Calculated properties

Within r²SCAN, LaZnC (C2/m, monoclinic) is found to have a plasma frequency of 3.56 eV, a rms Fermi velocity of 3.57 ×10⁵ m/s, a resistivity times mean free path of 16.2 ×10⁻¹⁶ Ω m², a lowest plasma frequency of 2.34 eV, a highest plasma frequency of 4.19 eV and a resistivity times mean free path along best axis of 12.7 ×10⁻¹⁶ Ω m².